DFT results

- the Si vacancy on Si-terminated fluorite NiSi2(111), ideal cut, lowest-energy termination: DFT-PBEsol (remark: the same calculation in r2SCAN missed its lab check on pure metals' adatoms; this ideal face wouldn't be stable in equilibrium) diffusion barrier Em 1.04 eV
- WSi2 (I4/mmm), Al migration by the vacancy mechanism, on Si's site, paired with a vacancy of Si: PBEsol on r2SCAN geometries (remark: not checked against measurements; activation energies built on it missed their lab check) Em in the (001) plane 0.64 eV, upper bound on the barrier to 3D long-range migration, Em 1.80 eV, highest saddle-point energy for solute jumps, relative to the most stable solute–vacancy pair 0.55 eV
- NbB2 (P6/mmm), migration of the Ru interstitial: HSE06 on r2SCAN geometries (remark: not checked against measurements; a hybrid on so coarse a k-mesh is unreliable in a metal) Em in the (001) plane 3.39 eV
- HfN (Fm-3m), vacancy-mediated migration of Mn, replacing hafnium, with a hafnium-site vacancy as its partner: RPBE on r2SCAN geometries (remark: not checked against measurements; activation energies built on it missed their lab check) migration barrier in all three dimensions 3.15 eV, highest saddle-point energy for solute jumps, relative to the most stable solute–vacancy pair 0.94 eV
- Al4Ca (I4/mmm), interstitial Ca (Ca_i): RPBE (remark: the same calculation in r2SCAN missed its lab check on diffusion in compounds; a lower path may exist) basal-plane migration energy 1.05 eV, activation enthalpy of diffusion perpendicular to c, ΔHf + ΔHm, at stoichiometry and 300 °C 4.73 eV, c-axis migration barrier 1.08 eV, activation energy for diffusion along c (formation + migration), stoichiometric crystal at 300 °C 4.77 eV
- diamond cubic Si (Fd-3m), As migration by the vacancy mechanism, path: the lowest for long-range travel, on Si's site, paired with a vacancy of Si, charge 0: DD-r2SCAN migration barrier Em 1.21 eV
- vacancy left by removing one Si atom from the Si-terminated (111) surface of CsCl-type OsSi, lowest-energy termination, no surface reconstruction: RPBE (remark: the same calculation in r2SCAN missed its lab check on pure metals' adatoms; this ideal face wouldn't be stable in equilibrium) diffusion barrier Em 0.42 eV, Q (E_f + Em) for the stoichiometric crystal at 300 °C 2.10 eV
- NbC (Fm-3m), migration of the Co interstitial: PBEsol on r2SCAN geometries (remark: not checked against measurements; the ideal crystal is unstable in this method; sensitive to the numerical settings) migration barrier in all three dimensions 2.52 eV, E_sol of Co at the highest saddle point (μ_Co = E_bulk) 6.21 eV
- Al3Ni (Pnma), Ni-site vacancy (VNi): DFT (r2SCAN) (remark: this method missed its lab check on diffusion in compounds) migration barrier along b 2.40 eV, activation energy Q for diffusion ∥ b, defect formation energy plus migration barrier, stoichiometric compound at 300 °C 3.53 eV
- diffusion of the interstitial O along the Σ3 (111)[1-10] symmetric tilt grain boundary in CsCl-type IrAl: DFT (r2SCAN) (remark: not checked against measurements) migration activation energy Ea,m parallel to [1-10] 0.57 eV, migration activation energy Ea,m parallel to [11-2] 0.57 eV, lowest activation energy for migration along the boundary minus that in the bulk 0.31 eV, migration barrier in the easiest direction minus the bulk's, plus the segregation energy -2.23 eV
- diffusion of the O vacancy in bulk corundum Al2O3, charge 0: hybrid DFT (HSE06) (remark: not checked against measurements; not relaxed in its magnetic state) migration activation energy 4.75 eV
- diffusion of the Sc self-interstitial along the Σ11 (113)[1-10] symmetric tilt grain boundary in L12 Al3Sc: DFT (r2SCAN) (remark: not checked against measurements; a path might leave an antisite behind; may depend on the cell's width) migration activation energy Ea,m parallel to [33-2] 2.70 eV
- β-Ga2O3 (C2/m), migration of the C_O–V_O pair, path: the lowest for long-range travel along one line, charge 0: DFT (r2SCAN) (remark: not checked against measurements) migration barrier Em 2.77 eV
- atomic Rh adsorbed on the Si-terminated (001) facet of RhSi (structure type MnP), lowest-energy termination, no surface reconstruction: RPBE (remark: the same calculation in r2SCAN missed its lab check on pure metals' adatoms; its lowest form is Si vacancy plus Si adatom plus Rh adatom; a lower path may exist; may depend on the cell's size; this ideal face wouldn't be stable in equilibrium) diffusion barrier Em perpendicular to [010] 1.67 eV, effective diffusion barrier across [010], formation energy plus migration barrier, stoichiometric crystal at 300 °C 1.83 eV, migration energy barrier Em across [010] with respect to the path's lowest metastable configuration 1.44 eV
- c-In2O3, migration of the C interstitial, path: the lowest for long-range travel, charge +4: hybrid DFT (HSE06) (remark: not checked against measurements) migration barrier Em 1.81 eV
- InGaZnO4 (P2/m), migration of the Br interstitial, with its cations ordered, path: the lowest for long-range travel along one line, charge +1: DFT-PBEsol (remark: not checked against measurements) migration barrier Em 1.20 eV
- CaSi2 (R-3m), interstitial Si (Si_i): DFT (r2SCAN) (remark: this method missed its lab check on diffusion in compounds) basal-plane migration energy 0.10 eV, activation enthalpy of diffusion perpendicular to c, ΔHf + ΔHm, at stoichiometry and 300 °C 2.51 eV
- Al3Hf (I4/mmm), interstitial Al (Al_i), TiAl3 prototype, Pearson symbol tI8: DFT-PBEsol (remark: the same calculation in r2SCAN missed its lab check on diffusion in compounds) basal-plane migration energy 1.12 eV, activation enthalpy of diffusion perpendicular to c, ΔHf + ΔHm, at stoichiometry and 300 °C 2.19 eV, c-axis migration barrier 1.40 eV, activation energy for diffusion along c (formation + migration), stoichiometric crystal at 300 °C 2.46 eV
- VSi2 (P6_222), vanadium-site vacancy (v_V): DFT (r2SCAN) (remark: this method missed its lab check on diffusion in compounds; a lower path may exist; uses lower magnetic states in which it wasn't relaxed) basal-plane migration energy 4.76 eV, activation enthalpy of diffusion perpendicular to c, ΔHf + ΔHm, at stoichiometry and 300 °C 6.85 eV, c-axis migration barrier 4.76 eV, activation energy for diffusion along c (formation + migration), stoichiometric crystal at 300 °C 6.85 eV
- adsorbed Si atom on Pd/Si-terminated Pd2Si(0001) (Fe2P type), lowest-energy termination, no surface reconstruction: DFT (r2SCAN) (remark: this method missed its lab check on pure metals' adatoms; the crystal distorts easily, so it may depend on the cell) diffusion barrier Em 1.03 eV, Q (E_f + Em) for the stoichiometric crystal at 300 °C 1.62 eV
- Al5Mo (R-3c), interstitial Al (Al_i): RPBE (remark: the same calculation in r2SCAN missed its lab check on diffusion in compounds; a lower path may exist) c-axis migration barrier 0.37 eV, activation energy for diffusion along c (formation + migration), stoichiometric crystal at 300 °C 4.65 eV
- CuAl2 (I4/mcm), Ga migration by the vacancy mechanism, on Al's site, paired with a vacancy of Al: PBEsol on r2SCAN geometries (remark: not checked against measurements; an upper bound; activation energies built on it missed their lab check) Em in the (110) plane 0.64 eV, upper bound on the barrier to 3D long-range migration, Em 1.03 eV, highest saddle-point energy for solute jumps, relative to the most stable solute–vacancy pair 0.45 eV
- rutile GeO2 (P4_2/mnm), migration of the F_O–V_O pair, path: the lowest for long-range travel, charge +1: hybrid DFT (HSE06) (remark: not checked against measurements) migration barrier Em 3.50 eV
- 4H-SiC, migration of the F interstitial, path: the lowest for long-range travel within one plane, charge -1: DFT-PBEsol (remark: not checked against measurements) migration barrier Em 2.28 eV
- diffusion of the pair of substitutional Si and a vacancy on Ti sites along the Σ3 (111)[1-10] symmetric tilt grain boundary in rock-salt TiN: DFT-PBEsol (remark: not checked against measurements) migration activation energy Ea,m parallel to [1-10] 3.76 eV, migration activation energy Ea,m parallel to [11-2] 3.76 eV, lowest activation energy for migration along the boundary minus that in the bulk -0.21 eV, migration barrier in the easiest direction minus the bulk's, plus the segregation energy -0.14 eV
- C (Fd-3m), migration of the Ag interstitial, path: the lowest for long-range travel, charge 0: hybrid DFT (HSE06) (remark: a change of spin could lower the barrier) migration barrier Em 6.09 eV
- MnP-type NiSi (Pnma), migration of the B_Si–V_Si pair, path: the lowest for long-range travel along one line: DFT-PBEsol (remark: not checked against measurements) migration barrier Em 0.97 eV
- atomic Al(ads) on the Al/Ni-terminated (110) plane of CsCl-type NiAl, bulk-truncated surface: RPBE (remark: the same calculation in r2SCAN missed its lab check on pure metals' adatoms) barrier height for migration along the [001] direction 0.29 eV, Q∥ (E_f + Em) for diffusion parallel to [001], stoichiometric crystal at 300 °C 1.45 eV, diffusion barrier Em perpendicular to [001] 0.45 eV, effective diffusion barrier across [001], formation energy plus migration barrier, stoichiometric crystal at 300 °C 1.61 eV
- V_Mo on the bcc Mo(321) surface, bulk-truncated surface: DFT (r2SCAN) (remark: this method missed its lab check on pure metals' adatoms; a lower path may exist) diffusion barrier Em perpendicular to [-111] 2.72 eV, overall activation energy of diffusion transverse to [-111] (formation and migration combined) 3.28 eV
- Ta2Si (I4/mcm), Ta_Si-V_Si pair: DFT-PBEsol (remark: the same calculation in r2SCAN missed its lab check on diffusion in compounds; a lower path may exist) basal-plane migration energy 6.28 eV, activation enthalpy of diffusion perpendicular to c, ΔHf + ΔHm, at stoichiometry and 300 °C 11.19 eV
- single Lu adatom on L12-Al3Lu(100) with mixed Al/Lu termination, lowest-energy termination, no surface reconstruction: DFT-PBEsol (remark: the same calculation in r2SCAN missed its lab check on pure metals' adatoms) diffusion barrier Em 0.10 eV, Q (E_f + Em) for the stoichiometric crystal at 300 °C 2.86 eV
- Ge, migration of the Cl interstitial, path: the lowest for long-range travel, charge +1: DD-r2SCAN migration barrier Em 1.72 eV